Ga2AgS3Br in Cm (fixed AgGa2S3I cell) was studied in DFT (PBEsol), where its calculated Eg equals 1.03 eV.

Within GLLB-SC, BiScO4 in Cmmm is found to have a calculated Eg (direct) of 2.159 eV.

Mo2Ta3Nb4 in P-3m1 (pressurized to 8 GPa) was studied in HSE06 hybrid DFT, where its atomic volume equals 16.6 Å^3/atom.

Within PET-OMat-S (machine-learned potential), Al3InBN5 in Cm is found to have a min. optical phonon freq. at Γ (imag. as negative) of -278.1 1/cm.

Within r2SCAN meta-GGA, Ti2LuYO6 in P-3m1 (fixed YLuAl2O6 cell) is found to have a mean density of states in a window of roughly ±0.2 eV centred on EF of 0.400 states/eV per atom, a spin polarization near the Fermi level of 50.16 % and a maximum spin magnetic moment on a single atom of 0.166 μ_B.

ScNiC2 in Amm2 was studied in r2SCAN meta-GGA, where its min. optical phonon freq. at Γ (imag. as negative) equals 217.6 1/cm.

Within r2SCAN meta-GGA, Bi4Nb4Cd3Mg in Amm2 (fixed MgCd3Hf4Bi4 cell) (remark: doubtful) is found to have a mean density of states in a window of roughly ±0.4 eV centred on EF of 0.469 states/eV per atom.

PdRuCo2 in P2_1/m was studied in r2SCAN meta-GGA (remark: doubtful), where its formation energy from the elements equals 0.16 eV/atom.

FeRb2F5 in P4/mmm was studied in HSE06 hybrid DFT, where its formation energy from the elements equals -2.84 eV/atom.

Within DFT (PBEsol), Al4FeTi3 in P4/mmm is found to have a mean density of states in a window of roughly ±0.2 eV centred on EF of 0.960 states/eV per atom.

Within DFT (PBEsol), Cd4Pb2Se3Te3 in Cm (pressurized to 1.5 GPa) is found to have an atomic volume of 30.5 Å^3/atom.

Within SOGGA, Co2CaBaO8 in C2 (fixed BaCaIr2O8 cell) is found to have a net magnetization of 0.17 μB per atom.

SiCl4 in I-43m (pressurized to 1 GPa) was studied in QSGW, where its calculated Eg (direct) equals 10.50 eV.

Hg2Sn2AsSb3 in Fmm2 was studied in HSE06 hybrid DFT, where its calculated Eg equals 0.00 eV.

Mn2BaPSb in I4mm ((001)-layered antiferromagnetic order) was studied in DFT (PBEsol), where its mean density of states in a window of roughly ±0.4 eV centred on EF equals 0.726 states/eV per atom, its maximum spin magnetic moment on a single atom equals 1.778 μ_B and its E − EFM (FM-initialized reference) equals 1.90 meV per Mn atom.

SnSr2H8 in C2/m (+2% biaxial strain in (001), no Poisson relaxation) was studied in DD-r²SCANH, where its calculated Eg (direct) equals 4.362 eV.